r2SCAN run on Ga2NiTi2 in No. 127 finished: ε2 at 3 eV excluding the intraband (Drude) term = 14, ε2 at 5 eV excluding the intraband (Drude) term = 8.4
r2SCAN run on Al12GaY4 in No. 229 finished: ε2 at 3 eV excluding the intraband (Drude) term = 15, ε2 at 5 eV excluding the intraband (Drude) term = 6.9
r2SCAN run on Sc3Y4S8 in No. 12 finished: ε2 at 3 eV excluding the intraband (Drude) term = 0.74, ε2 at 5 eV excluding the intraband (Drude) term = 5.5
r2SCAN run on HgPd3H in No. 221 finished: ε2 at 0.5 eV excluding the intraband (Drude) term = 23, ε2 at 0.75 eV excluding the intraband (Drude) term = 16, ε2 at 1 eV excluding the intraband (Drude) term = 18, ε2 at 1.25 eV excluding the intraband (Drude) term = 21, ε2 at 1.5 eV excluding the intraband (Drude) term = 24, ε2 at 2 eV excluding the intraband (Drude) term = 18
r2SCAN run on InAu5Ag4 in No. 123 finished: ε2 at 3 eV excluding the intraband (Drude) term = 5.1, ε2 at 5 eV excluding the intraband (Drude) term = 4.1
r2SCAN run on OsThSi3 in No. 107 finished: ε2 at 3 eV excluding the intraband (Drude) term = 18, ε2 at 5 eV excluding the intraband (Drude) term = 14
r2SCAN run on VMnRuAl in P4mm finished: ε2 at 0.5 eV excluding the intraband (Drude) term = 32, ε2 at 0.75 eV excluding the intraband (Drude) term = 24, ε2 at 1 eV excluding the intraband (Drude) term = 16, ε2 at 1.25 eV excluding the intraband (Drude) term = 18, ε2 at 1.5 eV excluding the intraband (Drude) term = 27, ε2 at 2 eV excluding the intraband (Drude) term = 30
r2SCAN run on MoW2V in No. 225 finished: ε2 at 3 eV excluding the intraband (Drude) term = 23, ε2 at 5 eV excluding the intraband (Drude) term = 22
r2SCAN run on ZnTi4Hf in No. 123 finished: ε2 at 3 eV excluding the intraband (Drude) term = 15, ε2 at 5 eV excluding the intraband (Drude) term = 6.6
r2SCAN run on Ru5Ta4Sc in No. 123 finished: ε2 at 3 eV excluding the intraband (Drude) term = 27, ε2 at 5 eV excluding the intraband (Drude) term = 14
r2SCAN run on Rh5La2C3 in No. 127 finished: ε2 at 0.5 eV excluding the intraband (Drude) term = 61, ε2 at 0.75 eV excluding the intraband (Drude) term = 36, ε2 at 1 eV excluding the intraband (Drude) term = 32, ε2 at 1.25 eV excluding the intraband (Drude) term = 24, ε2 at 1.5 eV excluding the intraband (Drude) term = 20, ε2 at 2 eV excluding the intraband (Drude) term = 19
r2SCAN run on Ga3Y10Te3 in No. 189 finished: ε2 at 0.5 eV excluding the intraband (Drude) term = 57, ε2 at 0.75 eV excluding the intraband (Drude) term = 36, ε2 at 1 eV excluding the intraband (Drude) term = 24, ε2 at 1.25 eV excluding the intraband (Drude) term = 20, ε2 at 1.5 eV excluding the intraband (Drude) term = 22, ε2 at 2 eV excluding the intraband (Drude) term = 16
r2SCAN run on Pd4AgSe8 in No. 216 finished: ε2 at 0.5 eV excluding the intraband (Drude) term = 7.5, ε2 at 0.75 eV excluding the intraband (Drude) term = 4.9, ε2 at 1 eV excluding the intraband (Drude) term = 16, ε2 at 1.25 eV excluding the intraband (Drude) term = 26, ε2 at 1.5 eV excluding the intraband (Drude) term = 19, ε2 at 2 eV excluding the intraband (Drude) term = 21
r2SCAN run on Rh3Zr2Ge in No. 194 finished: ε2 at 3 eV excluding the intraband (Drude) term = 18, ε2 at 5 eV excluding the intraband (Drude) term = 9.7
r2SCAN run on Ti10GeSb6 in No. 162 finished: ε2 at 0.5 eV excluding the intraband (Drude) term = 67, ε2 at 0.75 eV excluding the intraband (Drude) term = 48, ε2 at 1 eV excluding the intraband (Drude) term = 42, ε2 at 1.25 eV excluding the intraband (Drude) term = 29, ε2 at 1.5 eV excluding the intraband (Drude) term = 23, ε2 at 2 eV excluding the intraband (Drude) term = 16
r2SCAN run on InIrCa2N in No. 123 finished: ε2 at 3 eV excluding the intraband (Drude) term = 6.7, ε2 at 5 eV excluding the intraband (Drude) term = 4.1